DFT results

formula & case & method & remark & result \\
\hline
quartz-structured SiO$_2$(0001)–Ca(111) interface & - & r2SCAN+rVV10 & this method failed its lab check & work of separation 0.15 J m-2; adhesion work (no more than twice the surface energy of the metal) 0.15 J m-2; Young–Dupré contact angle 137 ° \\
HfH2 on β-Ga2O3(010) & - & r2SCAN with HSE06 band edges & this method failed its lab check & n-type Schottky barrier height 0.09 eV; p-type Schottky barrier height 4.10 eV \\
Fm-3m Co2MnSi(110) on P-43m Cu3NbSe4(110) & - & r2SCAN+rVV10 with HSE06 band edges & this method failed a lab check: a barrier's change between two metals on one substrate & n-type Schottky barrier height 0.95 eV; p-type Schottky barrier height 1.20 eV \\
RuSi(110) (P2$_1$3)/AlInAs$_2$(112) (P$\bar{4}$m2) [zincblende (110)] junction & - & r2SCAN+rVV10 & - & work of separation 1.81 J m-2; shortest interatomic distance across the interface 2.41 angstrom; interface dipole potential 0.90 eV \\
SrPd$_5$(10$\bar{1}$0) (P6/mmm)/Sb$_2$Te(0001) (P$\bar{3}$m1) junction & - & r2SCAN+rVV10 & - & work of separation 2.41 J m-2; shortest interatomic distance across the interface 2.49 angstrom; work function difference (film minus the substrate) 1.00 eV \\
TaSi$_2$ contact on Si(111), with Sn segregation & - & r2SCAN meta-GGA & - & interfacial energy 1.82 J m-2 \\
EuSi$_2$ contact on O-terminated diamond(111) & - & r2SCAN meta-GGA & - & interfacial energy -5.82 J m-2 \\
InGaAs$_2$(100) (P$\bar{4}$m2) [zincblende (110)]/InGaO$_3$(11$\bar{2}$0) (P6$_3$/mmc) junction & - & r2SCAN+rVV10 & - & work of separation 1.08 J m-2; shortest interatomic distance across the interface 2.12 angstrom; interface dipole potential 0.72 eV \\
Ge in place of Ga or In at the interface of In0.5Ga0.5As on InP(001) & 1.43×10¹⁴ per cm² & HSE06 hybrid DFT & - & segregation energy from bulk InP -0.19 eV; segregation energy from bulk In$_{0.5}$Ga$_{0.5}$As 0.02 eV; ΔE for solute transfer (bulk InP → bulk In$_{0.5}$Ga$_{0.5}$As) -0.21 eV \\
P-6m2 MoP(0001) on Pm-3m CoAl(110) & - & r2SCAN+rVV10 & - & work of separation 4.71 J m-2; shortest interatomic distance across the interface 2.29 angstrom; work function difference (film minus the substrate) -0.75 eV \\
ZnSiAs$_2$(110) (I$\bar{4}$2d)/ZnSe(110) (F$\bar{4}$3m) interface & - & HSE06 hybrid DFT & not checked against measurements & valence band offset ΔE$_v$ (positive if lower in the substrate) 0.89 eV; conduction band offset ΔE$_c$ (positive if lower in the substrate) 0.24 eV \\
interface between Lu$_{0.9}$Ti$_{0.1}$O$_{1.55}$ and GaN & - & r2SCAN meta-GGA & a learned potential made the glass & density of the dielectric 8.703 g/cm3; high-frequency dielectric constant of the insulator 3.783 \\
Fm-3m HfO2(111) on P-3m1 ZrS2(0001) & - & r2SCAN+rVV10 & - & work of separation 0.47 J m-2; shortest interatomic distance across the interface 3.14 angstrom; interface dipole potential 0.69 eV \\
B in place of Si at the interface of SiO2 on Si(111), abrupt model & 1.95×10¹⁴ per cm² & HSE06 hybrid DFT & energies inside the insulator are largely the cost of charging the slab; an idealized interface; this method failed its lab check & relative energy E$_{rel}$ on an interior Si lattice site (main interface site taken as zero) 0.42 eV; dopant energy on the Si lattice site in the second Si atomic layer from the interface, relative to the primary interface site 0.00 eV \\
SrZr$_x$Hf$_{1-x}$O$_3$ (x = 0.25)/LaGa$_x$Sc$_{1-x}$O$_3$ (x = 0.5) heterojunction on a (001) KNbO$_3$ substrate & - & a dielectric-dependent hybrid + spin-orbit coupling & - & valence band offset ΔE$_v$ (positive if lower in the second layer) -0.478 eV; calculated band gap E$_g$ of the first layer 6.178 eV; calculated band gap E$_g$ of the second layer 6.508 eV \\
P21/m HfTe3(001) on Pm-3m BaZrO3(100) & - & r2SCAN+rVV10 with HSE06 band edges & this method failed a lab check: a barrier's change between two metals on one substrate & n-type Schottky barrier height 3.22 eV; p-type Schottky barrier height 1.46 eV \\